DFT results

With r2SCAN shifted to the HSE06 gap, we obtain for orthorhombic RuSeS (Fdd2) a computed blueshift of the absorption onset from the bandgap of 0.63 eV, an E_onset (direct absorption, α = 10/μm) of 2.29 eV, a direct optical absorption coefficient α at λ = 589 nm of 2.2 per μm and a maximum theoretical PV efficiency for a 0.5-micrometer-thick absorber (direct absorption only) of 13.8 %.
With r2SCAN+rVV10 shifted to the HSE06 gap, we obtain for monoclinic K₂CaNpTe₄ (P2/m) a computed blueshift of the absorption onset from the bandgap of 0.31 eV, an E_onset (direct absorption, α = 10/μm) of 1.78 eV, a direct optical absorption coefficient α at λ = 589 nm of 13 per μm and a maximum theoretical PV efficiency for a 0.5-micrometer-thick absorber (direct absorption only) of 24.4 %.
Calculations on tetragonal ordered Cs₁.₅Rb₀.₅Te (P4̄m2) with r2SCAN+rVV10 shifted to the HSE06 gap yield a computed blueshift of the absorption onset from the bandgap of 0.49 eV, an E_onset (direct absorption, α = 10/μm) of 3.47 eV, a direct optical absorption coefficient α at λ = 589 nm of 0.00 per μm and a maximum theoretical PV efficiency for a 0.5-micrometer-thick absorber (direct absorption only) of 3.4 %.
Calculations on orthorhombic Ba₃AlBi₃ (Cmce) with r2SCAN+rVV10 shifted to the HSE06 gap yield a computed blueshift of the absorption onset from the bandgap of 0.28 eV, an E_onset (direct absorption, α = 10/μm) of 1.54 eV, a direct optical absorption coefficient α at λ = 589 nm of 26 per μm and a maximum theoretical PV efficiency for a 0.5-micrometer-thick absorber (direct absorption only) of 20.6 %.
With r2SCAN+U shifted to the HSE06 gap, we obtain for orthorhombic CoAl₂TeO₈ (Cmmm) a computed blueshift of the absorption onset from the bandgap of 0.33 eV, an E_onset (direct absorption, α = 10/μm) of 2.39 eV, a direct optical absorption coefficient α at λ = 589 nm of 0.00 per μm and a maximum theoretical PV efficiency for a 0.5-micrometer-thick absorber (direct absorption only) of 13.1 %.
With r2SCAN+rVV10 shifted to the HSE06 gap, we obtain for triclinic C₁₆H₁₃BrFN₃O₂S (P1̄) a computed blueshift of the absorption onset from the bandgap of 0.05 eV, an E_onset (direct absorption, α = 10/μm) of 3.01 eV, a direct optical absorption coefficient α at λ = 589 nm of 0.00 per μm and a maximum theoretical PV efficiency for a 0.5-micrometer-thick absorber (direct absorption only) of 4.6 %.
With r2SCAN shifted to the HSE06 gap, we obtain for orthorhombic BaAc₂H₈ (Immm) a computed blueshift of the absorption onset from the bandgap of 1.08 eV, an E_onset (direct absorption, α = 10/μm) of 3.69 eV, a direct optical absorption coefficient α at λ = 589 nm of 0.00 per μm and a maximum theoretical PV efficiency for a 0.5-micrometer-thick absorber (direct absorption only) of 0.6 %.
With r2SCAN+U+rVV10 shifted to the HSE06 gap, we obtain for monoclinic CsCoRuCl₆ (C2) a computed blueshift of the absorption onset from the bandgap of 0.13 eV, an E_onset (direct absorption, α = 10/μm) of 3.70 eV, a direct optical absorption coefficient α at λ = 589 nm of 0.00 per μm and a maximum theoretical PV efficiency for a 0.5-micrometer-thick absorber (direct absorption only) of 9.3 %.